Calculated properties

PBEsol gives delta-Al3Ni2 a resistivity times mean free path, ρλ (along c) of 18.32 10⁻¹⁶ Ω m². r2SCAN gives PtAg (space group P4/mmm) (on the lattice of PtZn) a resistivity times mean free path, ρλ (along c) of 9.634 10⁻¹⁶ Ω m². PBEsol gives beta1-trinickel silicide (+1.6% uniaxial strain along [111], other dimensions held) a resistivity times mean free path, ρλ (along c) of 25.71 10⁻¹⁶ Ω m², an energy relative to the unstrained cell of 3.493 meV/atom and a uniaxial stress, positive in tension of 6.556 GPa. PBEsol gives hexagonal tungsten carbide (space group P-6m2) (+2.4% uniaxial strain along [0001]) a resistivity times mean free path, ρλ (along c) of 23.83 10⁻¹⁶ Ω m², an energy relative to the unstrained cell of 16.22 meV/atom and a uniaxial stress, positive in tension of 20.74 GPa. r2SCAN predicts that 4H-Ag (space group P63/mmc) (started as P63/mmc) has a resistivity times mean free path, ρλ (along c) of 8.972 10⁻¹⁶ Ω m² and an energy relative to the fcc structure of 3.85 meV/atom. PBE gives rock-salt scandium arsenide (space group Fm-3m) (-1.2% biaxial strain in the (001) plane) a resistivity times mean free path, ρλ (along c) of 37.04 10⁻¹⁶ Ω m². PBEsol+D3(BJ) predicts that hcp Zn (space group P63/mmc) has a resistivity times mean free path, ρλ (along c) of 6.474 10⁻¹⁶ Ω m². r2SCAN gives LuCu2Si2 (space group I4/mmm) a resistivity times mean free path, ρλ (along c) of 18.78 10⁻¹⁶ Ω m². PBEsol predicts that NaAlSi (space group P4/nmm) (-1% biaxial strain in the (001) plane) (remark: doubtful) has a resistivity times mean free path, ρλ (along c) of 439.8 10⁻¹⁶ Ω m². r2SCAN gives α-titanium a resistivity times mean free path, ρλ (along c) of 10.49 10⁻¹⁶ Ω m². PBEsol predicts that ScTiN2 (space group P4/mmm) (1 + 1 superlattice) has a resistivity times mean free path, ρλ (along c) of 9.440 10⁻¹⁶ Ω m². PBEsol predicts that NaTl-type lithium aluminide (+3% uniaxial strain along [111]) has a resistivity times mean free path, ρλ (along c) of 23.77 10⁻¹⁶ Ω m², an energy relative to the unstrained cell of 4.535 meV/atom and a uniaxial stress, positive in tension of 3.163 GPa. r²SCAN+rVV10 predicts that LaAu2B2 (space group I4/mmm) has a resistivity times mean free path, ρλ (along c) of 12.77 10⁻¹⁶ Ω m². r2SCAN predicts that CsCl-type IrAl (-1.5% biaxial strain in the (001) plane) has a resistivity times mean free path, ρλ (along c) of 11.31 10⁻¹⁶ Ω m², an energy relative to the unstrained cell of 6.664 meV/atom and a mean in-plane stress, positive in tension of -4.436 GPa. r2SCAN gives ReAl2 (space group P63/mmc) a resistivity times mean free path, ρλ (along c) of 40.21 10⁻¹⁶ Ω m². PW91 predicts that RuNi (space group P4/mmm) has a resistivity times mean free path, ρλ (along c) of 4.444 10⁻¹⁶ Ω m². PBEsol predicts that ruthenium dioxide (space group P42/mnm) has a resistivity times mean free path, ρλ (along c) of 10.98 10⁻¹⁶ Ω m². PBEsol predicts that sodium zinc antimonide (space group P4/nmm) (at 3 GPa) has a resistivity times mean free path, ρλ (along c) of 402.4 10⁻¹⁶ Ω m². PBEsol gives hexagonal titanium diboride (-1% biaxial strain in the (0001) plane) a resistivity times mean free path, ρλ (along c) of 27.09 10⁻¹⁶ Ω m², an energy relative to the unstrained cell of 3.663 meV/atom and a mean in-plane stress, positive in tension of -7.224 GPa. PBEsol predicts that hcp Mg (space group P63/mmc) has a resistivity times mean free path, ρλ (along c) of 8.812 10⁻¹⁶ Ω m². r2SCAN gives TiMoN2 (space group P-6m2) a resistivity times mean free path, ρλ (along c) of 63.11 10⁻¹⁶ Ω m². PBEsol predicts that Nb2TaC3 (space group P-3m1) (on the lattice of Hf2TaC3) has a resistivity times mean free path, ρλ (along c) of 8.453 10⁻¹⁶ Ω m². PBEsol predicts that L11 PtCu (+3% biaxial strain in the (0001) plane) has a resistivity times mean free path, ρλ (along c) of 18.04 10⁻¹⁶ Ω m², an energy relative to the unstrained cell of 27.63 meV/atom and a mean in-plane stress, positive in tension of 10.50 GPa. PBEsol predicts that hcp rhenium (-1.2% biaxial strain in the (0001) plane) has a resistivity times mean free path, ρλ (along c) of 4.361 10⁻¹⁶ Ω m², an energy relative to the unstrained cell of 11.04 meV/atom and a mean in-plane stress, positive in tension of -10.52 GPa.